Calculated properties

* TaNbNi<sub>6</sub>(110) (P4/mmm), spin-unpolarized: r2SCAN work function φ 4.57 eV
* Cu6Zn6Al (Fmm2), (110) surface: r2SCAN work function φ 4.42 eV
* LiSc<sub>3</sub>S<sub>4</sub>(01-18) (R-3m): r2SCAN+rVV10 work function φ 3.14 eV
* Ta<sub>2</sub>Ni<sub>3</sub>Si(21-30) (P6<sub>3</sub>/mmc): r2SCAN work function φ 4.39 eV